When amorphous Hf94Mg6 oxide is calculated with r2SCAN+rVV10 (remark: a learned potential made the glass), the dielectric constant (electronic part) is 4.37 and the ε(0) is 19.9. We ran r2SCAN+rVV10 on amorphous bismuth tantalum tellurium oxide (Bi/(Bi+Ta+Te) = 0.4, Ta/(Bi+Ta+Te) = 0.12) (remark: a learned potential made the glass) and found that its dielectric constant (electronic part) is 4.85 and its ε(0) is 29.0. We ran r2SCAN+rVV10 on a-SiYMgAlON (20.6 at.% Si, 8.3 at.% Y, 6.7 at.% Mg, 4 at.% Al, 48.3 at.% O and 12.1 at.% N) (remark: a learned potential made the glass) and found that its dielectric constant (electronic part) is 3.16 and its ε(0) is 10.2. We ran r2SCAN+rVV10 on amorphous titanium zirconium silicon oxide (Ti0.65Zr0.27Si0.08O2) (remark: a learned potential made the glass) and found that its dielectric constant (electronic part) is 5.12 and its ε(0) is 25.9. When amorphous Al45Sr27Si23Ba5 oxynitride with 32% N is calculated with r2SCAN+rVV10 (remark: a learned potential made the glass), the dielectric constant (electronic part) is 3.22 and the ε(0) is 10.7. When amorphous gallium aluminum tin oxide (Al/(Ga+Al+Sn) = 0.29, Sn/(Ga+Al+Sn) = 0.06) is calculated with r2SCAN+rVV10 (remark: a learned potential made the glass), the dielectric constant (electronic part) is 3.44 and the ε(0) is 11.2. We ran r2SCAN+rVV10 on amorphous silicon lanthanum aluminum oxide (La/(Si+La+Al) = 0.2, Al/(Si+La+Al) = 0.13) (remark: a learned potential made the glass) and found that its dielectric constant (electronic part) is 2.60 and its ε(0) is 7.67. We ran r2SCAN+rVV10 on a-GePSeS (atomic ratio Ge:P:Se:S = 30:10:20:40) (remark: a learned potential made the glass) and found that its dielectric constant (electronic part) is 6.27 and its ε(0) is 9.14. When amorphous tin silicon zinc oxide (Si/(Sn+Si+Zn) = 0.16, Zn/(Sn+Si+Zn) = 0.14) is calculated with r2SCAN+rVV10 (remark: a learned potential made the glass), the dielectric constant (electronic part) is 3.92 and the ε(0) is 12.2. We ran r2SCAN+rVV10 on amorphous tantalum titanium lead oxide (Ti/(Ta+Ti+Pb) = 0.35, Pb/(Ta+Ti+Pb) = 0.15) (remark: a learned potential made the glass) and found that its dielectric constant (electronic part) is 4.63 and its ε(0) is 24.9. When a-SiLaAlON (23.6 at.% Si, 10.2 at.% La, 6.9 at.% Al, 32.7 at.% O and 26.7 at.% N) is calculated with r2SCAN+rVV10 (remark: a learned potential made the glass), the dielectric constant (electronic part) is 3.70 and the ε(0) is 12.6. When amorphous zirconium lanthanum oxide (La/(Zr+La) = 0.47) is calculated with r2SCAN+rVV10 (remark: a learned potential made the glass), the dielectric constant (electronic part) is 4.34 and the ε(0) is 25.0.